DFT results

crystal, symmetry, method, result
Mn3SeS2, Immm, r2SCAN, spin polarisation of a current along its best direction 0.0 %; largest altermagnetic splitting 0.00 eV; mean altermagnetic splitting 0.000 eV
TlInSi2Se6, #1, r2SCAN+rVV10, density 5.15 g/cm³; energy above competing phases 8 meV/atom; cohesive energy 3.66 eV/atom
LaNi13, #226, r2SCAN+rVV10, density 8.69 g/cm³; energy above competing phases 27 meV/atom; cohesive energy 4.93 eV/atom; states at Fermi level 1.36 per eV per atom
RbRaZn2Sb4, #99, r2SCAN+rVV10, density 6.07 g/cm³; cohesive energy 2.62 eV/atom; states at Fermi level 0.289 per eV per atom
Gd4W4Os11, #166, r2SCAN, density 17.74 g/cm³; energy above competing phases 117 meV/atom; cohesive energy 7.28 eV/atom; states at Fermi level 0.76 per eV per atom
KFe3O5, R32, r2SCAN, net moment 0.0 μB/atom
CaAuIn, Pnma, PBE, net moment 0.0 μB/atom
RaThBr6, #67, r2SCAN+rVV10, density 5.75 g/cm³; energy above competing phases 56 meV/atom; cohesive energy 4.24 eV/atom